When an O atom (bonded to 2 In and 1 Zn; 3.65 Å from the defect) at an O vacancy holding two H (charge 0; as two H on metals; the missing O was bonded to 1 In, 1 Ga and 1 Zn; nearest metals Zn at 2.6 Å, In at 2.6 Å, Ga at 2.7 Å, Zn at 2.9 Å and Zn at 3.2 Å) in low-density non-crystalline InGaZnO4 (mass density 5.53 g/cm³) is calculated with LAK on r2SCAN geometries (remark: such values missed their lab check; a learned potential made the glass), the ¹⁷O quadrupole coupling constant (C_Q) is 1.51 MHz.
When bis(ethylcyclopentadienyl)ruthenium adsorbed on a full inhibitor layer of butanethiol (bound by BuSH + OH* → C4H9S* + H2O; 5.6 per nm²), less one molecule per cell, on native copper oxide modeled as Cu2O(100) with 5.6 bridging OH nm⁻² (cell footprint 1.43 nm²) is calculated with transition-state theory on rev-vdW-DF2//r2SCAN+rVV10 (remark: not checked against measurements; with estimated vibrations), the log10 of the molecular desorption rate constant in s⁻¹ at 150 °C is 12.3.
When SiH3(NMe2) adsorbed on α-cristobalite SiO2(101) with 4.9 Si-CH3 per nm² (molecularly adsorbed at 0.61 per nm²) is calculated with ωB97M-V//r2SCAN+rVV10 (remark: not checked against measurements), the electronic adsorption energy ΔE_ads, exothermic negative is -0.38 eV.
We ran r2SCAN+rVV10 on the reaction MoCp2H2 → C10H11Mo* + H* (by C-H scission; MoCp2H2 = bis(cyclopentadienyl)dihydridomolybdenum) on bare Ru(0001) (1.01 nm² cell) (remark: this method missed its lab check on barriers; crowded by its periodic images; the adsorbed molecule has a nearly broken bond) and found that its E_TS − E_IS, with the adsorbed state as initial state (IS) is 0.89 eV.
We ran HSE06 on interstitial Ge in zinc-blende SiGe (F-43m) (an ordered alloy, charge +1, spin 1/2, about Cs symmetry, nucleus: Si with 2 Si at 2.44 Å and 4 Ge at 2.47 to 2.62 Å, part of the defect and with the most spin) (remark: this charge is never the stable one) and found that its spin density integrated over the atom's Voronoi cell is 0.310 electrons, its site-projected net spin of s character (PAW sphere) is 0.014 electrons, its integrated p spin density inside the atomic PAW sphere is 0.110 electrons and its d contribution to the site's PAW-sphere spin magnetisation is 0.006 electrons.
We ran r2SCAN on r2SCAN+rVV10 geometries on a B atom (in BH2; bonded to 2 H, and to 4 W of the surface) of reacted B2H6 (split into BH3 (on W), BH2 (on W) and H (on W)) on uncovered (110) face of tungsten (adsorbed at an areal density of 0.88/nm²) (remark: other products may be lower) and found that its ground-state Bader charge of B is 0.46 e, its B Bader charge (core-hole state, incl. hole charge) is -0.85 e and its number of electrons gained by the adsorbate on core-hole formation from Bader analysis, which overestimates the charge transfer is 1.17.
When a top Hf atom (originally bonded to 6 F) carrying 4 HCOO (the surface has 4 F fewer) on HfF4 in amorphous form (simulation cell with a 1.39 nm² cross-section parallel to the surface) is calculated with r2SCAN+rVV10 (remark: one site of one small amorphous model), the Bader charge of the Hf atom is 2.87 e, the total ligand charge from Bader analysis is -2.67 e, the outward shift of the Hf atom is 0.10 angstrom, the shortest Hf-surface bond distance, d_min is 2.10 angstrom and the CN of Hf to the surface (remaining bonds, excluding ligands) is 3.
When wurtzite AlN alloyed with Mg and Ti at 8.33% and 8.33% of the cation sites, respectively ((0001) growth plane, -2% biaxial strain, one quasi-random Al40Mg4Ti4N48 simulation cell, free of domain walls) is calculated with r2SCAN+rVV10 (remark: not checked against measurements), the e33 is 1.38 C m⁻², the e31 is -0.71 C m⁻², the e15 is -0.41 C m⁻² and the effective piezoelectric stress coefficient e31,f of a clamped film is -1.15 C m⁻².